At the DD-PBE0 on HSE06 geometries level, platinum at an interstitial site (Pt<sub>i</sub>) in 4H-SiC (4H polytype, charge -1, spin 1/2, about C1 symmetry, nucleus: Si with 4 C at 1.87 to 1.90 Å and 1 Si at 2.54 Å, 2.54 Å from the atom with the most spin) shows a spin-up minus spin-down electron count in the atom's Voronoi cell of 0.043 electrons.
According to HSE, C on O's site next to F on O's site in HfO2 (Pca21) (charge +2, spin 1/2, on the O site with 3 Hf at a mean 2.10 Å and the O site with 3 Hf at a mean 2.10 Å, about C1 symmetry, nucleus: F with 3 Hf at 2.15 to 2.43 Å, part of the defect, 2.76 Å from the atom with the most spin) (remark: the electron may be partly the host's own) has a spin-up minus spin-down electron count in the atom's Voronoi cell of 0.018 electrons, a s-orbital spin population in the atom's PAW sphere of 0.001 electrons and a net p-electron spin within the atom's projector augmented-wave sphere of 0.007 electrons.